Compound; Space group; Case; Functional; Remark; Result
melilite-type Be2Y2GeO7; -; holes; r2SCAN+SOC; The holes are so heavy that they may hop rather than move in bands, which the calculation assumes; "thermoelectric power (TEP) at 900 K with doping of 1e+18 per cubic centimetre 878 μV K⁻¹; thermoelectric power (TEP) at 900 K with doping of 1e+19 per cubic centimetre 680 μV K⁻¹; thermoelectric power (TEP) at 900 K with doping of 1e+20 per cubic centimetre 481 μV K⁻¹; thermoelectric power (TEP) at 900 K with doping of 1e+21 per cubic centimetre 283 μV K⁻¹"
ABW-type LiZnPO4·H2O; -; holes; r2SCAN+SOC; The holes are so heavy that they may hop rather than move in bands, which the calculation assumes; "thermoelectric power (TEP) at 900 K with doping of 1e+18 per cubic centimetre 841 μV K⁻¹; thermoelectric power (TEP) at 900 K with doping of 1e+19 per cubic centimetre 642 μV K⁻¹; thermoelectric power (TEP) at 900 K with doping of 1e+20 per cubic centimetre 444 μV K⁻¹; thermoelectric power (TEP) at 900 K with doping of 1e+21 per cubic centimetre 245 μV K⁻¹"
V2Mg4O9; P-3c1, no. 165; electrons; HSE06+SOC; The electrons are so heavy that they may hop rather than move in bands, which the calculation assumes; "thermoelectric power (TEP) at 900 K with doping of 1e+18 per cubic centimetre -871 μV K⁻¹; thermoelectric power (TEP) at 900 K with doping of 1e+19 per cubic centimetre -672 μV K⁻¹; thermoelectric power (TEP) at 900 K with doping of 1e+20 per cubic centimetre -474 μV K⁻¹; thermoelectric power (TEP) at 900 K with doping of 1e+21 per cubic centimetre -276 μV K⁻¹"
TlBr; Cmcm; electrons; HSE06+SOC; -; "thermoelectric power (TEP) at 900 K with doping of 1e+18 per cubic centimetre -602 μV K⁻¹; thermoelectric power (TEP) at 900 K with doping of 1e+19 per cubic centimetre -405 μV K⁻¹; thermoelectric power (TEP) at 900 K with doping of 1e+20 per cubic centimetre -215 μV K⁻¹; thermoelectric power (TEP) at 900 K with doping of 1e+21 per cubic centimetre -76 μV K⁻¹"
Au2BaSiS4; I222, no. 23; electrons; r2SCAN+SOC; -; "thermoelectric power (TEP) at 900 K with doping of 1e+18 per cubic centimetre -505 μV K⁻¹; thermoelectric power (TEP) at 900 K with doping of 1e+19 per cubic centimetre -311 μV K⁻¹; thermoelectric power (TEP) at 900 K with doping of 1e+20 per cubic centimetre -140 μV K⁻¹"
RuP3; P-1; electrons; HSE06+SOC; -; "thermoelectric power (TEP) at 900 K with doping of 1e+18 per cubic centimetre -699 μV K⁻¹; thermoelectric power (TEP) at 900 K with doping of 1e+19 per cubic centimetre -501 μV K⁻¹; thermoelectric power (TEP) at 900 K with doping of 1e+20 per cubic centimetre -306 μV K⁻¹; thermoelectric power (TEP) at 900 K with doping of 1e+21 per cubic centimetre -126 μV K⁻¹"
β-plumbic oxide; P42/mnm, no. 136; electrons; r2SCAN+SOC; The undoped crystal's own electrons and holes change the coefficient by 10 μV/K or more up to 10²⁰ per cm³ at 300 K, up to 10²⁰ at 600 K and up to 10²⁰ at 900 K, and the second set's often at heavier doping and lower temperature too. Those values hang on the overlap, and on giving electrons and holes the same relaxation time. r2SCAN can close a real gap; "thermoelectric power (TEP) at 900 K with doping of 1e+18 per cubic centimetre -20 μV K⁻¹; thermoelectric power (TEP) at 900 K with doping of 1e+19 per cubic centimetre -21 μV K⁻¹; thermoelectric power (TEP) at 900 K with doping of 1e+20 per cubic centimetre -32 μV K⁻¹"
CuLuSrS3; Cmcm, no. 63; electrons; r2SCAN+SOC; -; "thermoelectric power (TEP) at 900 K with doping of 1e+18 per cubic centimetre -583 μV K⁻¹; thermoelectric power (TEP) at 900 K with doping of 1e+19 per cubic centimetre -385 μV K⁻¹; thermoelectric power (TEP) at 900 K with doping of 1e+20 per cubic centimetre -197 μV K⁻¹; thermoelectric power (TEP) at 900 K with doping of 1e+21 per cubic centimetre -62 μV K⁻¹"
η-Ta2N3; -; holes; r2SCAN+SOC; The undoped crystal's own electrons and holes change the coefficient by 10 μV/K or more up to 10²¹ per cm³ at 300 K, up to 10²¹ at 600 K and up to 10²¹ at 900 K, and the second set's often at heavier doping and lower temperature too. Those values hang on the overlap, and on giving electrons and holes the same relaxation time. r2SCAN can close a real gap. HSE06 gives these bands no gap; "thermoelectric power (TEP) at 900 K with doping of 1e+18 per cubic centimetre 17 μV K⁻¹; thermoelectric power (TEP) at 900 K with doping of 1e+19 per cubic centimetre 17 μV K⁻¹; thermoelectric power (TEP) at 900 K with doping of 1e+20 per cubic centimetre 17 μV K⁻¹; thermoelectric power (TEP) at 900 K with doping of 1e+21 per cubic centimetre 15 μV K⁻¹"
barium molybdate(VI); I41/amd, no. 141; electrons; r2SCAN+SOC; -; "thermoelectric power (TEP) at 900 K with doping of 1e+18 per cubic centimetre -654 μV K⁻¹; thermoelectric power (TEP) at 900 K with doping of 1e+19 per cubic centimetre -456 μV K⁻¹; thermoelectric power (TEP) at 900 K with doping of 1e+20 per cubic centimetre -262 μV K⁻¹; thermoelectric power (TEP) at 900 K with doping of 1e+21 per cubic centimetre -95 μV K⁻¹"
C4H5AgN4S2; P-1, no. 2; holes; r2SCAN+SOC; The holes are so heavy that they may hop rather than move in bands, which the calculation assumes; "thermoelectric power (TEP) at 900 K with doping of 1e+18 per cubic centimetre 745 μV K⁻¹; thermoelectric power (TEP) at 900 K with doping of 1e+19 per cubic centimetre 546 μV K⁻¹; thermoelectric power (TEP) at 900 K with doping of 1e+20 per cubic centimetre 347 μV K⁻¹; thermoelectric power (TEP) at 900 K with doping of 1e+21 per cubic centimetre 145 μV K⁻¹"
In2CuAgS4; I-42m, no. 121; holes; HSE06+SOC; -; "thermoelectric power (TEP) at 900 K with doping of 1e+18 per cubic centimetre 714 μV K⁻¹; thermoelectric power (TEP) at 900 K with doping of 1e+19 per cubic centimetre 536 μV K⁻¹; thermoelectric power (TEP) at 900 K with doping of 1e+20 per cubic centimetre 340 μV K⁻¹; thermoelectric power (TEP) at 900 K with doping of 1e+21 per cubic centimetre 163 μV K⁻¹"
CuPt-ordered In0.5Ga0.5P; -; electrons; r2SCAN+SOC; -; "thermoelectric power (TEP) at 900 K with doping of 1e+18 per cubic centimetre -406 μV K⁻¹; thermoelectric power (TEP) at 900 K with doping of 1e+19 per cubic centimetre -230 μV K⁻¹; thermoelectric power (TEP) at 900 K with doping of 1e+20 per cubic centimetre -144 μV K⁻¹"
Pb2As3O6Br; P21/m, no. 11; electrons; r2SCAN+SOC; -; "thermoelectric power (TEP) at 900 K with doping of 1e+18 per cubic centimetre -724 μV K⁻¹; thermoelectric power (TEP) at 900 K with doping of 1e+19 per cubic centimetre -526 μV K⁻¹; thermoelectric power (TEP) at 900 K with doping of 1e+20 per cubic centimetre -328 μV K⁻¹; thermoelectric power (TEP) at 900 K with doping of 1e+21 per cubic centimetre -138 μV K⁻¹"
elpasolite AlLiK2F6; -; electrons; r2SCAN+SOC; -; "thermoelectric power (TEP) at 900 K with doping of 1e+18 per cubic centimetre -563 μV K⁻¹; thermoelectric power (TEP) at 900 K with doping of 1e+19 per cubic centimetre -366 μV K⁻¹; thermoelectric power (TEP) at 900 K with doping of 1e+20 per cubic centimetre -179 μV K⁻¹"
cotunnite hafnium(IV) oxide; Pnma, no. 62; electrons; r2SCAN+SOC; -; "thermoelectric power (TEP) at 900 K with doping of 1e+18 per cubic centimetre -629 μV K⁻¹; thermoelectric power (TEP) at 900 K with doping of 1e+19 per cubic centimetre -432 μV K⁻¹; thermoelectric power (TEP) at 900 K with doping of 1e+20 per cubic centimetre -238 μV K⁻¹; thermoelectric power (TEP) at 900 K with doping of 1e+21 per cubic centimetre -79 μV K⁻¹"